RhPt6Zn (P4/mmm) by r²SCAN => 450 nm reflectance 66 %, 550 nm reflectance 71 %, 633 nm reflectance 73 %, 650 nm reflectance 74 %
AsCu$_{3}$Se$_{4}$ (P-43m) by r²SCAN => 450 nm reflectance 33 %, 550 nm reflectance 27 %, 633 nm reflectance 31 %, 650 nm reflectance 31 %
IrY$_{2}$Zn (P2$_{1}$/m) by r²SCAN => 450 nm reflectance 47 %, 550 nm reflectance 47 %, 633 nm reflectance 53 %, 650 nm reflectance 54 %
AlIrRhZr (F-43m) by r²SCAN => 450 nm reflectance 37 %, 550 nm reflectance 41 %, 633 nm reflectance 51 %, 650 nm reflectance 51 %
Ba$_{4}$CaCu$_{3}$O$_{9}$ (Pm-3n) by r²SCAN => 450 nm reflectance 11 %, 550 nm reflectance 9 %, 633 nm reflectance 7 %, 650 nm reflectance 6 %
La2NiCu3Sn4 (P-4m2) by r²SCAN => 450 nm reflectance 46 %, 550 nm reflectance 53 %, 633 nm reflectance 53 %, 650 nm reflectance 53 %
B$_{2}$CaIr$_{2}$Rh (Cmmm) by r²SCAN => 450 nm reflectance 42 %, 550 nm reflectance 47 %, 633 nm reflectance 43 %, 650 nm reflectance 43 %
La2MgIr2Al (Ibam) by r²SCAN => 450 nm reflectance 53 %, 550 nm reflectance 47 %, 633 nm reflectance 54 %, 650 nm reflectance 56 %
Ni$_{3}$Si$_{2}$Zn (P6/mmm) by r²SCAN => 450 nm reflectance 46 %, 550 nm reflectance 60 %, 633 nm reflectance 65 %, 650 nm reflectance 64 %
Yb$_{2}$Zn$_{17}$ (R-3m) by r²SCAN => 450 nm reflectance 69 %, 550 nm reflectance 63 %, 633 nm reflectance 61 %, 650 nm reflectance 62 %
Ca3Ag2Au9 (Immm) by r²SCAN => 450 nm reflectance 47 %, 550 nm reflectance 59 %, 633 nm reflectance 67 %, 650 nm reflectance 69 %
MgGa4Al4 (I4/mmm) by r²SCAN => 450 nm reflectance 91 %, 550 nm reflectance 91 %, 633 nm reflectance 91 %, 650 nm reflectance 90 %
Ba$_{2}$Sn$_{3}$Zn$_{6}$ (P-62m) by r²SCAN => 450 nm reflectance 58 %, 550 nm reflectance 57 %, 633 nm reflectance 54 %, 650 nm reflectance 53 %
Ag$_{9}$Ca$_{3}$Ga$_{2}$ (Immm) by r²SCAN => 450 nm reflectance 74 %, 550 nm reflectance 77 %, 633 nm reflectance 78 %, 650 nm reflectance 78 %
CmSi$_{2}$ (I4$_{1}$/amd) by r²SCAN => 450 nm reflectance 49 %, 550 nm reflectance 54 %, 633 nm reflectance 59 %, 650 nm reflectance 60 %
SSe$_{2}$Y$_{4}$ (R-3m) by r²SCAN+rVV10 => 450 nm reflectance 32 %, 550 nm reflectance 39 %, 633 nm reflectance 50 %, 650 nm reflectance 51 %
Ta4MoRh (P4/mmm) by r²SCAN => 450 nm reflectance 54 %, 550 nm reflectance 60 %, 633 nm reflectance 64 %, 650 nm reflectance 64 %
Ta2Ga (I4/mcm) by r²SCAN => 450 nm reflectance 51 %, 550 nm reflectance 52 %, 633 nm reflectance 53 %, 650 nm reflectance 52 %
Ag$_{2}$Sn$_{4}$Sr$_{3}$ (C2/m) by r²SCAN => 450 nm reflectance 52 %, 550 nm reflectance 47 %, 633 nm reflectance 39 %, 650 nm reflectance 39 %
Ag$_{2}$MgZn$_{2}$ (P4/mbm) by r²SCAN => 450 nm reflectance 79 %, 550 nm reflectance 77 %, 633 nm reflectance 76 %, 650 nm reflectance 76 %
VW2Mo2 (R-3m) by r²SCAN => 450 nm reflectance 56 %, 550 nm reflectance 56 %, 633 nm reflectance 58 %, 650 nm reflectance 59 %
AgGa$_{2}$Sc (P4/mmm) by r²SCAN => 450 nm reflectance 56 %, 550 nm reflectance 58 %, 633 nm reflectance 58 %, 650 nm reflectance 58 %
Ga$_{2}$Pd$_{2}$Pt$_{3}$ (C2/m) by r²SCAN => 450 nm reflectance 55 %, 550 nm reflectance 60 %, 633 nm reflectance 61 %, 650 nm reflectance 62 %
AgMg3S4 (Pm-3m) by r²SCAN => 450 nm reflectance 8 %, 550 nm reflectance 9 %, 633 nm reflectance 8 %, 650 nm reflectance 10 %